DFT results

Within r²SCAN+rVV10, Ba$_{6}$Sb$_{2}$AsTe (space group P2$_{1}$/c, no. 14) is found to have an electrons per atom (filled shells, As 4s) of 1.8, a band centre from the Fermi level (filled shells, As 4s) of -9.91 eV, an electrons per atom (filled shells, As 4p) of 5.0, a band centre from the Fermi level (filled shells, As 4p) of -2.02 eV, an electrons per atom (filled shells, Te 5s) of 1.9 and a band centre from the Fermi level (filled shells, Te 5s) of -11.50 eV.
Within r²SCAN, Au$_{6}$Ag$_{2}$Sb (space group C2/m, no. 12) is found to have an electrons per atom (filled shells, Sb 5p) of 3.5 and a band centre from the Fermi level (filled shells, Sb 5p) of -4.01 eV.
Within r²SCAN, RhTiAs (space group Pnma, no. 62) is found to have an electrons per atom (filled shells, As 4p) of 3.7 and a band centre from the Fermi level (filled shells, As 4p) of -4.92 eV.
Sc4Mn2Zn3C3 (space group C2/c) was studied in r²SCAN, where its electrons per atom (filled shells, C 2p) equals 3.5 and its band centre from the Fermi level (filled shells, C 2p) equals -2.99 eV.
KGeNbO5 (space group C2/c) was studied in r²SCAN, where its electrons per atom (filled shells, Nb 4d) equals 2.5, its band centre from the valence band top (filled shells, Nb 4d) equals -3.32 eV, its electrons per atom (filled shells, O 2p) equals 5.0 and its band centre from the valence band top (filled shells, O 2p) equals -1.93 eV.
ZnRa$_{2}$Ge$_{2}$O$_{7}$ (space group P-42$_{1}$m, no. 113) was studied in r²SCAN, where its electrons per atom (filled shells, Zn 3d) equals 9.9, its band centre from the valence band top (filled shells, Zn 3d) equals -3.79 eV, its electrons per atom (filled shells, Ge 4s) equals 0.5, its band centre from the valence band top (filled shells, Ge 4s) equals -6.57 eV, its electrons per atom (filled shells, Ge 4p) equals 1.0 and its band centre from the valence band top (filled shells, Ge 4p) equals -3.53 eV.
Within r²SCAN, Ni$_{10}$YLa (space group Pmmm, no. 47) is found to have an electrons per atom (filled shells, La 5d) of 2.6, a band centre from the Fermi level (filled shells, La 5d) of -2.91 eV, an electrons per atom (filled shells, La 4f) of 0.3, a band centre from the Fermi level (filled shells, La 4f) of -1.85 eV, an electrons per atom (filled shells, Y 4d) of 2.3 and a band centre from the Fermi level (filled shells, Y 4d) of -2.84 eV.
GaMn$_{3}$Ti$_{4}$ (space group P4/mmm, no. 123) was studied in r²SCAN, where its electrons per atom (filled shells, Ga 4p) equals 2.6 and its band centre from the Fermi level (filled shells, Ga 4p) equals -2.99 eV.
ZrSc$_{2}$YO (space group P4/mmm, no. 123) was studied in r²SCAN, where its electrons per atom (filled shells, Y 4d) equals 2.2, its band centre from the Fermi level (filled shells, Y 4d) equals -1.34 eV, its electrons per atom (filled shells, Sc 3d) equals 1.7, its band centre from the Fermi level (filled shells, Sc 3d) equals -1.47 eV, its electrons per atom (filled shells, Zr 4d) equals 3.1 and its band centre from the Fermi level (filled shells, Zr 4d) equals -0.96 eV.
Within r²SCAN, Hg$_{2}$K$_{3}$Cl$_{2}$F$_{5}$ (space group I4/mmm, no. 139) is found to have an electrons per atom (filled shells, F 2p) of 5.8 and a band centre from the valence band top (filled shells, F 2p) of -2.84 eV.
Within r²SCAN, GaZn$_{2}$RhBa (space group P4/mmm, no. 123) is found to have an electrons per atom (filled shells, Ba 5p) of 6.0, a band centre from the Fermi level (filled shells, Ba 5p) of -14.23 eV, an electrons per atom (filled shells, Rh 4d) of 8.7, a band centre from the Fermi level (filled shells, Rh 4d) of -2.91 eV, an electrons per atom (filled shells, Zn 3d) of 10 and a band centre from the Fermi level (filled shells, Zn 3d) of -7.27 eV.
Within r²SCAN, Ga$_{2}$Ni$_{6}$B (space group Fm-3m, no. 225) is found to have an electrons per atom (filled shells, Ni 3d) of 8.8, a band centre from the Fermi level (filled shells, Ni 3d) of -2.35 eV, an electrons per atom (filled shells, Ga 4s) of 1.3, a band centre from the Fermi level (filled shells, Ga 4s) of -7.58 eV, an electrons per atom (filled shells, Ga 4p) of 2.4 and a band centre from the Fermi level (filled shells, Ga 4p) of -4.41 eV.
Within r²SCAN, ZrFe2Si2 (space group I4/mmm) is found to have an electrons per atom (filled shells, Zr 4d) of 3.3, a band centre from the Fermi level (filled shells, Zr 4d) of -2.73 eV, an electrons per atom (filled shells, Fe 3d) of 6.8, a band centre from the Fermi level (filled shells, Fe 3d) of -3.04 eV, an electrons per atom (filled shells, Si 3p) of 3.1 and a band centre from the Fermi level (filled shells, Si 3p) of -4.17 eV.
Within r²SCAN+rVV10, NiNb$_{2}$SeS$_{4}$ (space group Cmcm, no. 63) is found to have an electrons per atom (filled shells, Ni 3d) of 8.7, a band centre from the Fermi level (filled shells, Ni 3d) of -2.31 eV, an electrons per atom (filled shells, Nb 4d) of 3.9, an electrons per atom (filled shells, Se 4p) of 4.3, a band centre from the Fermi level (filled shells, Se 4p) of -3.90 eV and an electrons per atom (filled shells, S 3p) of 4.4.
Pd$_{3}$RhLa$_{2}$Sb$_{4}$ (space group P-4m2, no. 115) was studied in r²SCAN, where its electrons per atom (filled shells, Pd 4d) equals 9.3, its band centre from the Fermi level (filled shells, Pd 4d) equals -3.64 eV, its electrons per atom (filled shells, Sb 5s) equals 1.6, its band centre from the Fermi level (filled shells, Sb 5s) equals -9.93 eV, its electrons per atom (filled shells, Sb 5p) equals 3.4 and its band centre from the Fermi level (filled shells, Sb 5p) equals -3.66 eV.
CeYP2 (space group R-3m) was studied in r²SCAN, where its electrons per atom (filled shells, Ce 5d) equals 2.1, its electrons per atom (filled shells, Ce 4f) equals 1.1, its band centre from the Fermi level (filled shells, Ce 4f) equals -0.37 eV, its electrons per atom (filled shells, Y 4d) equals 1.9, its electrons per atom (filled shells, P 3p) equals 3.9 and its band centre from the Fermi level (filled shells, P 3p) equals -2.33 eV.